{"compound": "amine-functionalized monoclinic HfO₂(001) bearing 3.8 bridging NH₂ and 3.8 bridging OH groups per square nanometer", "system": "surface Hf atom (bonded to 5 O and N, and to N of the adsorbate; 1.2 Å below the adsorbate-free surface's top heavy atom) beside intact adsorbed pyridine, at a coverage of 0.95/nm²", "method": "HSE06 ΔSCF on r2SCAN+rVV10 geometries", "remark": "its lab check passed, but had no case like this; the surface is metastable, as it has a lower form; less sure for a transition metal in a compound", "core-level Hf 4f7/2 binding-energy shift (relative to the substrate's own line) [eV]": -0.11}